## RuPdPtO6 (space group P312)
optB88-vdW results
density of states within about 0.4 eV of the Fermi energy: 0.481 states/eV per atom
spin polarization near EF: -55.77 %
highest spin magnetic moment among all atomic sites: 1.246 Bohr magnetons
ΔH_mix relative to RuPd2O6 (P-31m) and RuPt2O6 (P-31m): -3.501 meV/atom

## SrCuGe (space group P4/nmm), neutral vacant copper site, 24-atom supercell, referenced to the pure elements
HSE06 results
remark: doubtful: it includes the strain energy of another functional's geometry
ΔEf: 1.10 eV

## ZnYInGeN4 (space group C2)
r2SCAN results
median optical excitation energy: 6.217 eV
ΔH_mix relative to ZnY2GeN4 (I-42m) and ZnIn2GeN4 (I-42m): -12.39 meV/atom

## Mg2Rh (space group Cmcm)
vdW-DF3-opt1 results
remark: doubtful: it includes the strain energy of another functional's geometry
enthalpy of formation: -0.39 eV per atom

## Ti2AlN (space group P63/mmc), Co substituting for Ti, 1 in 16
PET-OMat-S (machine-learned potential) results
substitution energy E_sub: 2.45 eV

## Y2BiO2 (space group I4/mmm), substitutional zirconium on the yttrium site, site fraction 1/10
PBEsol results
substitution energy E_sub: 1.03 eV

## Sc4Rh2CuZn (10-10) surface (space group R-3m), thickness t = 5.3 Å
r²SCAN+rVV10 results
remark: doubtful: it includes the strain energy of another functional's geometry
surface energy: 1.78 J m-2

## Cs2SrSn2Se4 (010) surface (space group C2/m), thickness t = 8.5 Å
SG4 results
remark: doubtful: the cells may differ in a second way, such as a distortion that only some of them made, so their differences needn't come from the stated change
ionization energy: 4.08 eV

## chalcopyrite cadmium germanium diphosphide, substitutional niobium on the germanium site, site fraction 1/8
r²SCAN+D3(BJ)-ATM results
remark: doubtful: it includes the strain energy of another functional's geometry
substitution energy E_sub: 0.14 eV

## Y2PdPtGa4Al8 (space group I4/mmm)
r2SCAN results
ρ: 5.585 g cm⁻³
average nearest-neighbour interatomic distance: 2.577 Å
cell length a: 5.898 Å
length of lattice vector c: 16.65 Å
mean nearest-neighbour (NN) distance of palladium for a coordination number of 8: 2.527 Å
mean nearest-neighbour (NN) distance of platinum for a coordination number of 8: 2.529 Å

## Hf2CSb (space group R-3m), B substituting for C, 1 in 7
r2SCAN results
density of states within about 0.4 eV of the Fermi energy: 0.505 states/eV per atom

## Co5Pt4, (110) film, about 11 Å thick ({100} on the underlying cubic axes), with Ni for the outermost Co
HSE06 results
net magnetization: 1.23 Bohr magnetons per atom

## Ba2SrWO6 (010) surface (space group C2/m), thickness t = 6.0 Å
r2SCAN results
ionization energy: 4.57 eV

## cadmium orthostannate (space group Pbam), neutral vacant tin site, 28 atoms per supercell
optB88-vdW results
total magnetization of the cell: 4 Bohr magnetons
highest spin magnetic moment among all atomic sites: 0.738 Bohr magnetons

## InGa3Al4As8 (space group Pm)
HSE06 results
computed maximum gap around the Fermi energy: 1.564 eV
computed energy of the lowest unoccupied state relative to the highest occupied state: 1.564 eV

## Sn4S7Te (space group Pm), neutral S-on-Sn antisite (site 1 of 4), 24-atom cell, from the pure elements
rev-vdW-DF2 results
remark: doubtful: it includes the strain energy of another functional's geometry
ΔEf: 1.98 eV

## K2BeO2 (010) surface (space group P21/c), thickness t = 8.6 Å
HSE06 results
computed Eg^dir: 3.207 eV

## ordered Ga0.2Al0.8N (110) surface (space group I4/m), thickness t = 9.1 Å
LDA results
remark: doubtful: it includes the strain energy of another functional's geometry
surface energy: 2.37 J m-2

## BaYAgS2Se (space group Cmcm)
HSE06 results
computed maximum gap around the Fermi energy: 2.337 eV
computed energy of the lowest unoccupied state relative to the highest occupied state: 2.337 eV

## RuCoCu2Al6 (space group P3m1), neutral aluminum on the ruthenium site, 40-atom supercell, referenced to the pure elements
HSE06 results
remark: doubtful: it includes the strain energy of another functional's geometry
ΔEf: 1.59 eV

## In6NPAs4 (space group Pm), substitutional selenium on the arsenic site (site 2 of 4), site fraction 1/8
optB88-vdW results
remark: doubtful: it includes the strain energy of another functional's geometry
substitution energy E_sub: -0.54 eV

## VPt4Pd2 (110) surface (space group C2/m), thickness t = 3.5 Å
optPBE-vdW results
density of states within about 0.2 eV of the Fermi energy: 0.936 states/eV per atom

## BaGaBO3F2 (space group P63/m), substitutional cadmium on the gallium site, site fraction 1/6
vdW-DF-C09 results
remark: doubtful: it includes the strain energy of another functional's geometry
substitution energy E_sub: 4.35 eV

## BaIrRh2In4 (space group R-3m), (10-10) surface, 5.2 Å film
PBEsol results
surface energy: 1.06 J m-2

## CaZr2Pd9 (space group P4/mmm), substitutional molybdenum on the zirconium site, site fraction 1/4
HSE06 results
substitution energy E_sub: 4.03 eV

## Fe2CoGa (space group P4/mmm)
r2SCAN results
cell length a: 3.599 Å
length of lattice vector c: 3.713 Å

## Sc12ZnIn3 (space group P4/mmm), substitutional tin on the indium site (site 2 of 2), site fraction 1/6
HSE06 results
density of states within about 0.4 eV of the Fermi energy: 1.166 states/eV per atom

## Ba6SiGeO2 (space group I-42m)
r2SCAN results
enthalpy of formation: -1.47 eV per atom

## La4Br5Cl (space group C2/m), neutral Br vacancy (site 2 of 3), 30-atom cell
r2SCAN results
density of states within about 0.4 eV of the Fermi energy: 0.527 states/eV per atom

## MgScZn3 (space group P21/m), neutral scandium self-interstitial, 40-atom supercell, referenced to the pure elements
LDA results
remark: doubtful: it includes the strain energy of another functional's geometry
ΔEf: 0.84 eV

## NbPd (110) surface (space group P4/mmm), thickness t = 9.8 Å
PBEsol results
density of states within about 0.2 eV of the Fermi energy: 0.977 states/eV per atom

## Ti6Bi2P, thin (10-10)-oriented layer, about 12 Å thick, orientation given in the ordered crystal's axes, with scandium in place of the outermost titanium
r2SCAN results
density of states within about 0.2 eV of the Fermi energy: 0.667 states/eV per atom
spin polarization near EF: 11.01 %
highest spin magnetic moment among all atomic sites: 0.557 Bohr magnetons